Simulation summary

Compound; Space group; Case; Functional; E_surf [J/m²]
Ru5MnTi6(121) surface; Immm, no. 71; no spin; DFT-r2SCAN; 3.07
Ga5CoGd(100) surface; P4/mmm, no. 123; -; DFT-r2SCAN; 1.30
Rb2Li2SiO4; P-1; (001) surface; DFT-r2SCAN; 0.47
NaSr2AlP3; C2/m; (20-1) surface; DFT-r2SCAN; 0.71
CaMgO2 (calcium magnesium oxide); Pmmn, no. 59; (010) slab; DFT-r2SCAN; 0.77
WHfN2(110) surface; P4/mmm, no. 123; -; DFT-r2SCAN; 1.10
GeTe2 (germanium ditelluride); Ibam, no. 72; (130) slab; r2SCAN+rVV10; 0.18
HfScSi2(110) surface; P21/m, no. 11; -; DFT-r2SCAN; 1.61